{"compound": "ZrV₂Te₆", "space_group": "No. 12", "system": "two-dimensional crystal, 2-layer", "method": "r2SCAN", "remark": "doubtful: the cells may differ in a second way, such as a distortion that only some of them made, so their differences needn't come from the stated change", "net magnetization [Bohr magnetons per atom]": 0.32}
{"compound": "HfZrNi₂Ge₄", "space_group": "No. 99", "system": "platinum-for-nickel substitution (Pt_Ni), sublattice concentration 1/8", "method": "HSE06", "energy of substitution [eV]": -0.34}